DFT results

With transition-state theory on r2SCAN+rVV10, we obtain for the reaction [C4H10Si]H* + Hf(NMe2)4 → [C4H10Si]Hf(NMe2)3* + HNMe2 (Hf(NMe2)4 = tetrakis(dimethylamido)hafnium) at a full inhibitor layer of butylsilane (bound by SiH3(nBu) → SiC4H11* + ½ H2; 4.7 per nm²), less one molecule per cell, on clean (110) surface of tungsten (cell footprint 1.48 nm², gas pressure set to 10 Pa) (remark: not checked against measurements; a higher saddle may lie on the way; an unconfirmed saddle; other bonds change too; the reference layer relaxed to a lower form; the true top may be higher; with estimated vibrations) a log10 of the prefactor of the reaction from the adsorbed state in s⁻¹ (250 °C) of 8.5. Calculations on the reaction [CH3O3S]* + MoCl5 → Cl* + [CH3O3S]MoCl4* at a full inhibitor layer of methanesulfonic acid (bound by MeSO3H → CH3SO3* + ½ H2; 5.6 per nm²), less one molecule per cell, on bare TiN(100) (1.78 nm² cell, gas at 10 Pa) with transition-state theory on r2SCAN+rVV10 (remark: not checked against measurements; each molecule is taken to wait as the bound ion; from a constrained structure, not a true saddle; the adsorbed precursor is ionized, so this holds only at about one per cell; with estimated vibrations) yield a log10 of the prefactor of the reaction from the adsorbed state in s⁻¹ (400 °C) of 10.8 and a log10 of the rate constant of the reaction from the adsorbed state in s⁻¹ (400 °C) of -20.2.